Relaxed structures from a DFT study of the reaction Ga-O + HCl → Ga-Cl + H-O of one molecule with one Ga-O bond in amorphous InGaZnO4

They can include metastable forms, forms that only their symmetry keeps from distorting, and reference structures, such as a clean host or a free molecule. Many lattices were held, and may come from another functional. Learned potentials proposed many of the starting structures, and made any amorphous part.

A cell of the film with the gas or its products, at a minimum along the reaction's path (1 Cl, 15 Ga, 1 H, 15 In, 60 O and 15 Zn atoms), relaxed in r2SCAN+rVV10:
107
Lattice="11.1948 -0.2622 -0.1347 -0.2633 10.8024 -0.077 -0.1299 -0.0784 10.6733" pbc="T T T"
O 1.122 3.968 0.013
O -0.017 10.013 0.003
O 4.98 0.566 0.132
O 7.997 10.245 0.116
O 10.17 1.85 0.165
O 3.909 3.109 0.288
O 3.759 6.327 0.339
O 9.485 7.646 0.329
O 7.14 2.755 0.353
Ga 3.063 8.014 0.536
Ga 0.085 7.379 0.617
Ga 9.564 9.458 0.667
Zn 8.374 1.267 0.807
Ga 5.526 6.079 0.782
Zn 6.515 9.075 0.846
Zn 0.448 1.04 0.877
Zn 2.708 4.729 0.854
Zn 8.264 6.315 0.892
In 10.479 3.89 1.06
H 4.371 9.816 1.273
In 3.349 1.264 1.388
O 1.573 8.041 1.545
O 4.451 8.86 1.486
O 6.644 7.302 1.769
O 5.595 4.643 1.851
O 8.581 4.77 1.957
O -0.143 6.11 1.967
Ga 7.188 3.527 2.103
O 9.742 10.016 2.438
O 8.554 2.033 2.582
O 1.035 1.237 2.715
O 2.515 4.817 2.796
Cl 6.433 10.452 2.772
O 3.142 10.572 2.828
O 10.999 3.289 2.975
Zn 10.299 1.298 3.198
O 3.367 2.421 3.221
In 1.534 6.722 3.28
Ga 1.582 3.179 3.435
O 6.15 2.762 3.47
Ga 4.333 9.151 3.533
Zn 1.213 10.273 3.472
In 4.611 4.212 3.649
Zn 9.827 5.388 3.588
Ga 6.924 7.112 3.611
O 8.766 7.222 3.75
Ga 9.757 8.79 3.822
O 3.222 7.735 4.101
O 0.385 8.62 4.066
O 6.235 5.627 4.431
Ga 3.755 1.05 4.484
O 5.771 8.235 4.539
In 7.79 2.171 4.598
O 8.872 4.212 4.886
O 0.419 5.928 4.882
O 9.873 1.521 5.138
O 4.366 10.338 5.065
O 2.148 0.215 5.302
O 1.263 3.111 5.297
O 3.676 4.868 5.395
O 9.371 9.578 5.433
Zn 10.488 3.34 5.505
In 4.282 6.899 5.835
Zn 0.548 7.722 5.897
O 7.544 0.559 5.971
O 4.043 2.103 5.964
In 7.405 5.128 6.086
In 6.074 9.675 6.141
O 6.664 3.14 6.258
In 1.689 4.877 6.382
Ga 2.807 9.845 6.442
Ga 9.514 0.445 6.649
In 2.068 1.798 6.78
O 10.137 7.034 6.797
O 2.307 6.748 6.857
Ga 9.055 8.455 6.876
In 4.692 3.783 7.042
O 7.242 8.191 7.132
O 4.242 8.748 7.073
O 5.46 5.794 7.234
O 1.184 9.119 7.213
Ga 6.972 1.737 7.494
O -0.146 4.278 7.479
O 0.298 1.292 7.88
O 8.794 1.848 7.866
O 2.71 3.575 7.903
O 3.103 0.265 8
O 8.054 5.483 7.977
O 9.226 9.926 8.015
O 6.304 0.106 8.173
In 10.112 5.646 8.338
Zn 6.457 6.91 8.532
Zn 1.827 7.598 8.452
O 5.887 2.901 8.687
In 10.468 2.559 8.886
Zn 7.467 9.759 8.888
In 0.893 10.417 8.908
In 4.382 9.953 9.01
Zn 7.485 4.133 9.426
Zn 2.279 2.866 9.618
O 0.444 6.847 9.585
O 5.919 8.558 9.652
O 2.653 8.887 9.689
O 9.453 4.262 9.847
O 6.689 5.778 10.19
Ga 5.345 2.242 10.337
O 1.903 1.101 10.414

A cell of the film after the reaction (1 Cl, 15 Ga, 1 H, 15 In, 60 O and 15 Zn atoms), relaxed in r2SCAN+rVV10:
107
Lattice="11.1948 -0.2622 -0.1347 -0.2633 10.8024 -0.077 -0.1299 -0.0784 10.6733" pbc="T T T"
O 1.147 3.964 -0.027
O -0.065 9.958 0.037
O 7.978 10.381 0.043
O 5.129 0.544 0.125
O 10.269 1.865 0.161
O 7.176 2.802 0.325
O 3.915 3.023 0.273
O 3.743 6.286 0.272
O 9.428 7.68 0.35
Ga 0.069 7.507 0.629
Ga 3.142 8.014 0.594
Zn 8.476 1.38 0.745
Ga 5.491 5.964 0.732
Ga 9.456 9.49 0.668
Zn 6.147 9.823 0.699
Zn 2.71 4.7 0.839
Zn 0.486 0.986 0.916
Zn 8.198 6.389 0.938
In 10.521 3.949 1.029
In 3.449 1.149 1.373
O 1.615 8.044 1.563
H 5.389 8.005 1.737
O 4.531 8.629 1.692
O 5.552 4.543 1.813
O 6.489 7.218 1.811
O 8.563 4.799 1.936
O -0.16 6.17 1.945
Ga 7.197 3.528 2.106
O 9.689 10.025 2.431
O 8.551 2.058 2.565
O 0.98 1.224 2.771
O 2.518 4.799 2.787
O 3.095 10.519 2.82
O 11.001 3.322 2.945
Cl 6.508 10.415 2.858
Zn 10.275 1.311 3.192
O 3.355 2.374 3.187
In 1.51 6.705 3.272
Ga 1.571 3.144 3.416
O 6.141 2.724 3.45
Zn 1.168 10.248 3.481
Zn 9.804 5.382 3.564
Ga 6.87 7.066 3.63
Ga 4.243 9.115 3.56
In 4.597 4.164 3.651
O 8.71 7.208 3.719
Ga 9.691 8.784 3.802
O 0.314 8.613 4.065
O 3.091 7.78 4.241
O 6.233 5.547 4.419
Ga 3.728 1.03 4.476
In 7.775 2.165 4.588
O 5.708 8.171 4.58
O 8.86 4.2 4.872
O 0.411 5.916 4.884
O 4.358 10.333 5.045
O 9.856 1.517 5.137
O 2.127 0.193 5.303
O 1.252 3.094 5.284
O 3.662 4.858 5.394
O 9.28 9.558 5.416
Zn 10.48 3.341 5.49
O 4.028 2.101 5.941
In 4.233 6.883 5.875
Zn 0.53 7.701 5.891
O 7.525 0.554 5.962
In 7.401 5.108 6.09
In 6.052 9.666 6.121
O 6.646 3.13 6.247
In 1.676 4.855 6.384
Ga 2.754 9.809 6.43
Ga 9.458 0.432 6.626
In 2.064 1.788 6.775
O 10.095 7.014 6.761
O 2.292 6.705 6.927
Ga 9.048 8.452 6.885
In 4.677 3.78 7.04
O 4.209 8.745 7.063
O 5.457 5.799 7.244
O 7.227 8.252 7.229
O 1.156 9.081 7.233
Ga 6.957 1.735 7.487
O -0.161 4.283 7.463
O 0.334 1.304 7.92
O 8.783 1.836 7.866
O 2.708 3.544 7.914
O 3.066 0.239 7.991
O 8.052 5.495 7.971
O 9.261 9.933 8.005
O 6.274 0.105 8.143
In 10.113 5.658 8.336
Zn 1.833 7.579 8.51
Zn 6.431 6.932 8.561
O 5.89 2.912 8.672
In 10.476 2.56 8.866
Zn 7.448 9.75 8.857
In 4.331 9.94 8.947
In 0.834 10.388 8.92
Zn 7.508 4.152 9.414
Zn 2.278 2.785 9.625
O 0.385 6.906 9.6
O 5.851 8.629 9.725
O 2.664 8.874 9.745
O 9.468 4.248 9.824
O 6.689 5.786 10.176
Ga 5.388 2.267 10.329
O 1.943 1.009 10.452

A cell of the film with the gas or its products, at a minimum along the reaction's path (1 Cl, 15 Ga, 1 H, 15 In, 60 O and 15 Zn atoms), relaxed in r2SCAN+rVV10:
107
Lattice="10.9419 -0.1545 -0.3054 -0.1543 10.8275 0.1585 -0.3011 0.157 10.7519" pbc="T T T"
Zn 6.95 0.838 0.078
In 5.431 5.504 0.216
Cl 9.93 7.612 0.337
O 7.526 9.828 0.311
O 1.785 9.39 0.396
O 0.379 3.601 0.625
Zn 5.694 8.657 0.718
Ga 3.182 0.002 0.806
In 10.206 1.517 0.832
O 1.73 6.037 0.806
O 3.054 1.971 1.192
O 7.931 5.682 1.198
O 4.32 7.11 1.175
H 8.246 4.734 1.313
O 4.741 10.352 1.317
O 6.391 1.87 1.609
Ga 4.789 2.816 1.562
O 9.022 3.196 1.643
O 9.998 10.404 1.687
O 4.95 4.587 2.205
In 0.535 9.111 2.196
Ga 8.344 9.667 2.207
O 6.672 8.753 2.488
In 0.027 4.266 2.591
In 3.015 6.147 2.55
O 2.136 10.587 2.717
Ga 8.628 6.564 2.803
In 5.754 0.115 2.966
Zn 7.836 2.482 2.98
O 0.286 2.168 3.132
O 7.86 0.25 3.244
In 2.359 1.79 3.173
O 1.806 7.791 3.168
O 9.374 8.279 3.161
O 2.066 4.398 3.328
O 10.018 5.531 3.413
O 4.489 1.813 3.48
Ga 5.731 4.997 3.848
O 7.094 6.327 3.822
Ga 6.013 7.923 3.987
Zn 2.841 9.176 4.039
O 4.566 6.681 4.069
O 6.821 3.535 4.332
O 4.712 9.448 4.411
Zn 10.437 8.84 4.856
O 8.791 2.177 4.985
Ga 8.236 0.316 5.235
In -0.113 1.904 5.212
O 4.46 4.354 5.182
O 9.837 10.597 5.155
O 2.211 1.991 5.255
In 5.182 2.384 5.423
In 2.366 4.167 5.421
Zn 10.271 5.652 5.361
O 6.343 0.503 5.514
O 1.534 9.49 5.483
O 6.81 8.384 5.661
O 0.282 4.066 5.841
Ga 8.078 3.573 6.027
Zn 4.287 6.454 5.987
O 8.451 5.402 6.169
O 10.641 7.402 6.155
Ga 5.249 9.662 6.29
O 2.446 5.952 6.541
In 2.088 0.312 6.612
Ga 7.452 6.901 6.634
O 4.164 0.252 6.92
O 3.975 8.231 6.911
O 6.553 3.009 6.999
In 1.792 7.927 7.024
O 8.294 0.197 7.264
O 0.483 1.529 7.287
O 5.801 6.299 7.292
O 9.226 3.052 7.611
Zn 6.742 1.189 7.673
Zn 0.199 3.495 7.715
O 3.862 3.516 7.656
Zn 5.597 4.451 7.959
Zn 9.822 1.031 8.148
Zn 10.223 7.767 8.128
O 5.949 9.426 8.107
Zn 2.824 5.064 8.316
O 8.258 7.5 8.267
O 1.704 9.681 8.277
Ga 5.033 7.726 8.564
O 9.99 9.636 8.8
Ga 4.163 10.567 8.915
O 0.933 7.019 9.011
O 1.299 4.177 9.118
In 7.873 9.541 9.075
O 5.579 1.111 9.183
Zn 4.053 2.427 9.226
O 3.851 6.351 9.274
In 8.471 3.562 9.511
O 6.8 4.812 9.527
O 9.474 5.364 9.601
O 2.945 0.781 9.67
Ga 0.716 10.433 9.661
O 4.06 8.958 9.774
Ga 7.882 6.402 9.91
O 8.418 1.595 10
O 0.25 1.263 10.142
O 6.269 7.385 10.127
Ga 0.373 5.446 10.243
In 2.464 7.697 10.43
Zn 1.557 2.737 10.479
O 4.37 3.727 10.588

A cell of the film after the reaction (1 Cl, 15 Ga, 1 H, 15 In, 60 O and 15 Zn atoms), relaxed in r2SCAN+rVV10:
107
Lattice="10.9419 -0.1545 -0.3054 -0.1543 10.8275 0.1585 -0.3011 0.157 10.7519" pbc="T T T"
O 4.813 3.619 -0.064
Zn 6.888 0.828 0.258
In 5.622 5.538 0.284
Cl 9.702 7.401 0.442
O 1.813 9.326 0.386
O 7.469 9.81 0.355
O 0.178 3.665 0.476
O 1.772 6.036 0.725
Zn 5.734 8.662 0.735
Ga 3.239 -0.028 0.807
In 10.161 1.382 0.856
O 4.402 7.112 1.14
O 3.032 2.012 1.18
O 4.804 10.34 1.449
H 7.949 4.675 1.504
O 8.963 3.134 1.572
O 7.482 5.544 1.562
O 9.987 10.267 1.631
Ga 4.73 2.888 1.672
O 6.349 1.93 1.762
In 0.509 8.969 2.129
Ga 8.341 9.532 2.21
O 4.808 4.636 2.336
O 6.921 8.194 2.406
In -0.1 4.293 2.516
In 3.045 6.113 2.485
O 2.111 10.568 2.658
Ga 8.374 6.638 2.89
Zn 7.797 2.646 3.029
In 5.701 0.294 3.129
O 0.224 2.165 3.067
O 1.821 7.737 3.133
O 7.805 0.013 3.228
In 2.297 1.749 3.153
O 1.922 4.443 3.248
O 9.443 8.241 3.226
O 9.781 5.472 3.376
O 4.381 1.913 3.588
Ga 5.649 4.981 3.974
Ga 5.935 7.964 3.979
Zn 2.808 9.17 3.982
O 4.524 6.682 4.079
O 7.064 6.338 4.298
O 4.68 9.436 4.333
O 6.784 3.575 4.408
Zn 10.455 8.882 4.83
O 8.736 2.156 4.941
Ga 8.167 0.274 5.235
In -0.16 1.915 5.197
O 2.108 2.021 5.229
O 9.808 10.616 5.224
O 6.274 0.526 5.346
In 2.254 4.229 5.311
O 4.362 4.321 5.262
Zn 10.213 5.666 5.289
O 1.552 9.527 5.454
O 6.779 8.54 5.61
In 5.003 2.322 5.724
O 0.21 4.07 5.831
Ga 8.047 3.557 6.022
Zn 4.262 6.428 6.009
Ga 5.278 9.716 6.246
O 8.532 5.331 6.301
Ga 7.417 6.86 6.303
O -0.253 7.556 6.391
In 2.075 0.34 6.611
O 2.432 5.929 6.561
O 4.164 0.367 6.88
O 3.98 8.256 6.88
O 6.572 2.993 7.035
In 1.813 7.942 6.986
O 5.848 6.299 7.222
O 8.223 0.199 7.272
O 0.492 1.563 7.287
O 9.193 2.943 7.733
Zn 0.128 3.524 7.722
O 3.995 3.439 7.752
Zn 9.878 0.912 8.039
Zn 5.698 4.468 8.012
O 8.256 7.609 7.961
Zn 10.229 7.836 8.004
O 5.883 9.497 8.084
Zn 7.16 1.536 8.153
O 1.638 9.713 8.243
Zn 2.924 5.002 8.287
Ga 5.056 7.736 8.514
O 9.947 9.627 8.879
Ga 4.298 10.605 8.886
O 0.975 7.111 8.963
O 1.335 4.189 9.082
In 7.794 9.523 9.067
O 3.943 6.325 9.249
O 5.643 1.136 9.284
O 9.568 5.477 9.301
Zn 4.115 2.434 9.388
Ga 7.916 6.428 9.398
O 6.953 4.802 9.535
O 3.027 0.745 9.705
Ga 0.717 10.397 9.699
In 8.739 3.62 9.768
O 4.109 8.984 9.769
O 8.308 1.61 10.043
O 6.399 7.419 9.961
Ga 0.43 5.56 10.097
O 0.255 1.234 10.191
In 2.556 7.685 10.383
Zn 1.477 2.766 10.486

A cell of the film after the gas was taken out (15 Ga, 15 In, 60 O and 15 Zn atoms), relaxed in r2SCAN+rVV10:
105
Lattice="10.9419 -0.1545 -0.3054 -0.1543 10.8275 0.1585 -0.3011 0.157 10.7519" pbc="T T T"
Zn 6.98 0.853 0.011
In 5.306 5.475 0.173
O 7.464 9.818 0.309
O 1.702 9.304 0.445
O 0.278 3.552 0.502
Zn 5.667 8.639 0.709
In 10.217 1.38 0.871
O 1.591 6.061 0.883
O 8.816 6.871 0.88
Ga 2.942 10.769 0.952
O 2.966 1.923 1.197
O 4.25 7.091 1.191
O 4.637 10.265 1.32
O 6.306 1.819 1.531
Ga 4.705 2.766 1.512
O 9.021 3.151 1.522
O 9.976 10.231 1.532
O 4.873 4.549 2.139
Ga 8.327 9.632 2.183
In 0.487 8.979 2.272
In 0.02 4.252 2.5
O 6.626 8.865 2.535
In 2.988 6.111 2.578
Ga 8.74 6.612 2.663
O 2.053 10.525 2.729
Zn 7.747 2.52 2.814
In 5.741 0.062 2.907
O 0.237 2.135 3.097
O 7.874 0.327 3.216
In 2.329 1.711 3.198
O 9.484 8.314 3.187
O 2.034 4.338 3.293
O 1.803 7.73 3.259
O 10.022 5.489 3.36
O 7.08 6.297 3.443
O 4.46 1.737 3.475
Ga 5.74 4.963 3.747
Ga 6.028 7.862 3.949
O 4.603 6.624 4.067
Zn 2.814 9.178 4.088
O 6.782 3.48 4.17
O 4.698 9.432 4.427
Zn 10.423 8.845 4.957
O 4.441 4.313 5.108
O 9.81 10.617 5.143
Ga 8.23 0.362 5.223
In -0.146 1.929 5.223
O 8.777 2.212 5.173
O 2.11 1.954 5.263
In 5.298 2.413 5.344
Zn 10.244 5.662 5.287
In 2.351 4.123 5.386
O 1.502 9.478 5.531
O 6.369 0.473 5.615
O 6.773 8.251 5.636
O 0.25 4.075 5.842
Zn 4.293 6.363 5.987
O 8.397 5.402 6.078
O 10.598 7.351 6.207
Ga 8.222 3.575 6.305
Ga 5.18 9.618 6.294
O 2.428 5.904 6.503
In 1.996 0.308 6.704
Ga 7.38 6.833 6.682
O 4.077 0.159 6.934
O 3.94 8.154 6.907
O 6.591 3.004 7.009
In 1.756 7.887 7.05
O 0.401 1.567 7.331
O 8.386 0.174 7.386
O 5.753 6.198 7.358
O 3.937 3.5 7.637
Zn 6.759 1.148 7.65
Zn 0.222 3.541 7.716
O 9.267 3.219 7.879
Zn 5.696 4.372 8.11
O 5.917 9.38 8.087
Zn 10.13 7.442 8.228
Zn 9.73 1.255 8.291
Zn 2.859 5.015 8.256
O 8.128 7.45 8.287
O 1.475 9.649 8.296
Ga 4.971 7.694 8.569
Ga 4.148 10.553 8.925
O 1.007 6.939 8.991
O 5.579 1.081 9.144
O 1.368 4.123 9.128
In 7.833 9.51 9.081
Zn 4.028 2.377 9.175
O 3.775 6.325 9.281
O 9.875 9.119 9.27
O 9.567 5.566 9.541
O 2.932 0.772 9.676
O 3.972 8.938 9.737
Ga 0.475 10.229 9.728
O 6.861 4.842 9.777
O 8.442 1.633 10.027
In 8.645 3.703 9.989
Ga 7.866 6.52 9.998
O 0.191 1.133 10.14
Ga 0.433 5.42 10.208
O 6.134 7.372 10.153
Zn 1.527 2.607 10.393
O 4.302 3.679 10.538
In 2.423 7.676 10.457

A cell of the film with the gas or its products, at a minimum along the reaction's path (1 Cl, 15 Ga, 1 H, 15 In, 60 O and 15 Zn atoms), relaxed in r2SCAN+rVV10:
107
Lattice="10.7623 0.0658 0.0979 0.0632 10.8061 0.1781 0.0955 0.1814 10.9394" pbc="T T T"
In 1.698 4.542 0.256
O 7.709 8.376 0.423
Ga 6.297 9.488 0.401
O 3.025 10.816 0.399
In 6.75 4.568 0.478
O 8.45 0.312 0.663
O 0.153 8.86 0.927
O 5.442 2.137 1.021
O 2.333 2.627 0.957
O 0.404 6.178 1.122
Ga 9.601 5.226 1.186
In 3.861 6.981 1.176
Ga 4.248 0.727 1.357
O 10.432 3.599 1.396
O 0.101 0.814 1.722
O 3.013 5.129 1.823
O 5.847 6.218 1.844
O 5.477 10.197 1.85
Zn 7.382 7.406 2.032
In 1.647 10.12 1.987
O 7.574 3.886 2.417
O 2.689 8.294 2.365
Zn 3.337 3.097 2.526
Ga 6.441 2.432 2.6
O 8.906 6.277 2.623
Zn 10.593 7.551 2.791
In 8.997 10.669 2.794
O 3.236 0.987 2.875
In 0.109 2.458 3.115
O 7.454 8.956 3.257
Zn 5.256 5.398 3.442
O 7.13 0.974 3.475
O 5.027 3.32 3.485
Zn 2.044 5.329 3.53
Zn 5.994 10.13 3.687
Ga 8.337 4.958 3.83
O 1.857 3.374 3.906
O 9.911 9.057 3.892
O 0.935 6.738 4.188
O 9.843 0.957 4.265
O 9.883 4.119 4.282
Zn 2.653 8.031 4.308
O 1.585 10.01 4.276
O 3.713 5.99 4.36
Ga 3.058 0.137 4.496
O 4.505 9.766 4.739
O 6.774 5.108 4.828
Ga 8.136 8.55 4.93
Zn 8.08 1.153 5.283
Zn 5.632 3.577 5.313
O 8.846 6.84 5.348
Ga 10.668 10.158 5.342
Zn 2.598 3.046 5.638
Ga 10.658 6.886 5.807
O 6.446 8.062 5.793
O 3.06 1.108 6.037
O 8.521 10.027 6.027
Zn 10.329 3.935 6.139
O 6.676 2.24 6.19
Zn 3.853 6.058 6.218
O 3.222 8.011 6.183
O 0.206 8.477 6.384
Ga 4.901 8.951 6.415
O 9.186 2.453 6.456
O 4.19 3.548 6.59
In 7.177 6.256 6.607
H 9.774 1.726 6.785
O 10.773 0.224 6.85
O 1.178 3.064 7
O 10.715 5.582 7.112
O 5.874 10.476 7.051
In 4.919 1.484 7.294
O 5.323 5.987 7.531
In 1.579 0.989 7.739
Ga 7.622 3.017 7.668
O 8.138 4.764 7.774
O 2.667 5.71 7.752
In 7.573 9.732 7.979
Ga 1.343 4.488 8.204
Ga 10.816 9.36 8.157
In 2.526 7.739 8.252
O 4.503 8.624 8.329
O 7.663 7.518 8.36
In 4.489 4.375 8.627
Cl 8.577 1.302 8.739
O 5.959 2.82 8.699
O 1.792 9.666 8.702
O 3.447 1.132 8.787
In 9.422 6.08 8.944
O 0.235 7.508 9.063
O 9.291 9.586 9.095
In 5.804 7.247 9.315
O 2.701 3.693 9.45
O 0.735 1.569 9.683
O 0.223 4.718 9.661
Zn 4.101 10.094 9.662
O 6.138 10.761 9.877
Zn 6.686 1.738 10.335
Ga 2.456 1.894 10.297
O 5.271 5.459 10.287
O 2.597 7.029 10.407
O 7.981 3.125 10.769
O 8.515 5.918 10.838
Ga 0.911 7.681 10.791
O 5.015 8.46 10.867
In 9.875 2.154 11.033
Zn 9.354 9.658 10.981

A cell of the film after the reaction (1 Cl, 15 Ga, 1 H, 15 In, 60 O and 15 Zn atoms), relaxed in r2SCAN+rVV10:
107
Lattice="10.7623 0.0658 0.0979 0.0632 10.8061 0.1781 0.0955 0.1814 10.9394" pbc="T T T"
In 1.706 4.558 0.25
O 7.697 8.376 0.413
Ga 6.287 9.493 0.402
O 3.012 10.822 0.403
In 6.751 4.576 0.475
O 8.447 0.309 0.663
O 0.15 8.858 0.923
O 5.422 2.136 1.03
O 2.301 2.636 0.964
O 0.406 6.176 1.123
Ga 9.6 5.228 1.182
In 3.864 6.983 1.178
Ga 4.247 0.71 1.36
O 10.41 3.594 1.395
O 0.094 0.809 1.72
O 3.022 5.128 1.825
O 5.848 6.221 1.845
O 5.468 10.179 1.864
Zn 7.381 7.41 2.028
In 1.641 10.118 1.993
O 7.562 3.888 2.413
O 2.691 8.296 2.366
Zn 3.336 3.091 2.517
Ga 6.433 2.432 2.6
O 8.905 6.277 2.62
Zn 10.595 7.548 2.792
In 9.001 10.673 2.794
O 3.227 0.984 2.872
In 0.117 2.458 3.102
O 7.46 8.958 3.253
Zn 5.252 5.389 3.436
O 7.135 0.979 3.475
O 5.021 3.315 3.491
Zn 2.048 5.327 3.529
Zn 6.005 10.134 3.697
Ga 8.335 4.954 3.824
O 1.858 3.375 3.907
O 9.919 9.058 3.889
O 0.937 6.733 4.188
O 9.851 0.963 4.268
O 9.878 4.11 4.276
Zn 2.656 8.026 4.308
O 1.589 10.009 4.281
O 3.716 5.995 4.358
Ga 3.061 0.137 4.498
O 4.512 9.772 4.745
O 6.775 5.107 4.825
Ga 8.147 8.547 4.922
Zn 8.093 1.163 5.282
Zn 5.64 3.575 5.315
O 8.851 6.837 5.346
Ga 10.671 10.158 5.344
Zn 2.61 3.045 5.633
Ga 10.663 6.883 5.809
O 6.458 8.07 5.797
O 3.068 1.107 6.04
O 8.532 10.028 6.014
Zn 10.347 3.93 6.125
O 6.683 2.236 6.191
Zn 3.854 6.053 6.215
O 3.227 8.01 6.182
O 0.206 8.476 6.386
Ga 4.905 8.95 6.418
O 9.194 2.461 6.473
O 4.197 3.55 6.589
In 7.178 6.254 6.603
H 9.777 1.731 6.806
O 10.776 0.222 6.856
O 1.189 3.065 6.995
O 10.718 5.577 7.11
O 5.882 10.472 7.063
In 4.924 1.482 7.302
O 5.324 5.993 7.529
In 1.582 0.994 7.739
Ga 7.626 3.017 7.672
O 8.133 4.767 7.779
O 2.669 5.708 7.75
In 7.592 9.716 7.953
Ga 1.344 4.486 8.204
Ga 10.825 9.36 8.16
In 2.531 7.736 8.25
O 4.503 8.626 8.328
O 7.666 7.516 8.355
In 4.489 4.38 8.625
Cl 8.548 1.281 8.739
O 5.957 2.827 8.696
O 1.802 9.665 8.709
O 3.441 1.141 8.791
In 9.425 6.079 8.94
O 0.242 7.504 9.061
O 9.296 9.576 9.093
In 5.808 7.253 9.315
O 2.704 3.697 9.455
O 0.726 1.57 9.679
O 0.225 4.72 9.661
Zn 4.087 10.099 9.661
O 6.098 10.783 9.902
Zn 6.664 1.749 10.337
Ga 2.444 1.9 10.305
O 5.272 5.464 10.284
O 2.596 7.016 10.411
O 7.97 3.125 10.761
O 8.517 5.923 10.835
Ga 0.912 7.681 10.791
O 5.007 8.461 10.865
In 9.864 2.153 11.027
Zn 9.348 9.655 10.98

A cell of the film after the gas was taken out (15 Ga, 15 In, 60 O and 15 Zn atoms), relaxed in r2SCAN+rVV10:
105
Lattice="10.7623 0.0658 0.0979 0.0632 10.8061 0.1781 0.0955 0.1814 10.9394" pbc="T T T"
Ga 6.185 9.454 0.298
O 3.004 10.779 0.347
In 6.649 4.325 0.384
O 7.68 8.444 0.447
O 3.259 2.548 0.637
O 8.531 0.491 0.688
O 5.895 2.3 0.972
O 0.336 6.293 1.038
O 0.137 8.953 0.974
In 3.837 6.874 1.118
Ga 4.252 1.003 1.181
Ga 9.595 5.266 1.207
O 10.547 3.649 1.391
O 5.56 10.497 1.661
O 0.134 0.901 1.817
O 2.886 5.026 1.754
O 5.801 6.197 1.825
Zn 7.362 7.382 2.002
In 1.705 10.162 1.96
O 7.737 3.869 2.34
O 2.687 8.243 2.272
Zn 3.345 3.148 2.525
Ga 6.606 2.433 2.701
O 8.922 6.299 2.668
Zn 10.612 7.625 2.732
O 3.22 1.019 2.769
In 9.047 10.751 2.865
In 0.044 2.511 3.223
O 7.504 9.001 3.225
Zn 5.287 5.354 3.443
O 5.108 3.265 3.492
Zn 1.948 5.344 3.461
Zn 6.041 10.227 3.526
O 7.268 0.983 3.573
O 1.851 3.39 3.835
Ga 8.344 4.97 3.841
O 9.946 9.098 3.965
O 0.867 6.727 4.183
Zn 2.648 8.009 4.183
O 1.657 9.985 4.231
O 3.666 5.876 4.258
Ga 3.106 0.204 4.418
O 9.925 1.001 4.486
O 9.712 3.969 4.516
O 4.586 9.877 4.634
O 6.767 5.094 4.812
Ga 8.138 8.599 4.944
Ga 10.777 10.142 5.343
Zn 5.775 3.462 5.353
O 8.828 6.875 5.38
Zn 2.661 3.117 5.557
O 6.432 8.043 5.687
Zn 8.351 1.179 5.758
Ga 10.623 6.76 5.845
O 3.06 1.181 5.951
O 3.34 7.995 5.962
Zn 3.854 5.976 6.105
O 8.668 9.932 6.175
Ga 4.941 9.001 6.291
O 6.786 2.236 6.364
Zn 9.943 3.652 6.422
O 4.236 3.564 6.56
In 7.126 6.29 6.598
O 0.459 8.168 6.669
O 1.14 3.151 6.831
O 5.915 10.454 6.998
O 0.459 10.601 6.957
O 10.491 5.453 7.141
In 4.94 1.429 7.309
O 9.153 2.202 7.368
O 5.227 6.008 7.487
In 1.412 1.257 7.623
O 2.518 5.749 7.559
In 2.381 7.786 7.846
O 7.908 4.841 7.886
Ga 7.649 3.007 8.135
Ga 1.206 4.557 8.087
In 7.567 9.781 8.091
O 4.313 8.687 8.221
Ga 10.697 9.301 8.301
O 7.515 7.627 8.394
O 3.306 1.007 8.64
In 4.465 4.341 8.593
O 5.851 2.725 8.824
In 9.241 6.034 9.021
O 9.324 10.218 9.111
In 5.598 7.278 9.211
O 1.631 9.23 9.213
O 2.584 3.727 9.321
O 10.408 7.702 9.422
O 0.146 4.706 9.619
O 0.791 1.584 9.669
Zn 3.58 9.886 9.665
O 6.447 10.725 9.751
O 8.19 3 10.089
Ga 2.553 1.893 10.154
O 5.223 5.458 10.245
O 2.528 6.881 10.356
Zn 7.024 1.476 10.503
Ga 0.941 7.866 10.667
O 4.881 8.49 10.807
O 8.372 5.742 10.926
In 9.991 2.224 10.976
In 1.766 4.905 11.02
Zn 9.32 9.715 10.973
